## WTi2S2Se4 in Cm
r2SCAN+D3(BJ) results
energy of formation: -1.05 eV/atom

## TaAl$_{3}$ in Pm$\bar{3}$m
r2SCAN meta-GGA results
energy of formation: -0.19 eV/atom
experiment: TaAl3 (I4/mmm): formation enthalpy -26.1 kcal/mol (298 K)

## TiMoSiC$_{3}$ in P3m1
PET-OMat-S (machine-learned potential) results
energy of formation: 0.07 eV/atom

## ordered Hg$_{0.2}$Zn$_{0.8}$S in I$\bar{4}$
DFT (PBEsol) results
energy of formation: -0.70 eV/atom